HSE06 predicts that MoZn3O6 [R3] ((0001) plane strained biaxially by -1%) has a calculated minimum direct band gap of 3.210 eV. HSE06 predicts that ordered Cd0.75Zn0.25S0.75Te0.25 [P3m1] ((0001) plane strained biaxially by +3%) has a calculated minimum direct band gap of 0.798 eV. HISS predicts that K4SeSO6 [P3m1] has a calculated minimum direct band gap of 6.507 eV. r2SCAN predicts that GaAlN2 [R-3m] (at 4.5 GPa) has a calculated minimum direct band gap of 3.697 eV.